Formula  System  Theory  Remark  Transition-state energy relative to that on the clean surface, both referenced to the gas phase [eV]
the reaction H2* → 2 H* on Rh(111) precovered with 2.5 Me-amd per nm²  1.57 nm² cell, Me-amd: N,N'-dimethylacetamidinate  rev-vdW-DF2  this method missed its lab check on clean surfaces' barriers; the clean surface's cell may differ in width  0.10
the reaction (CH3)3CNH2* → (CH3)3CNH* + H* on Mo(110) precovered with 10.7 F per nm²  1.12 nm² cell  rev-vdW-DF2  this method missed its lab check on clean surfaces' barriers; the layer has a lower arrangement that the search missed; the layer rearranges into a higher form than its reference, and a lower one may exist  0.18
adsorbed HCOOH → adsorbed CHOH + adsorbed O on Ru(0001) bearing 3.1 Me-amd ligands per nm²  1.59 nm² cell, Me-amd: N,N'-dimethylacetamidinate  RPBE//rev-vdW-DF2  it binds differently on the clean surface; the clean surface's cell may differ in width  1.15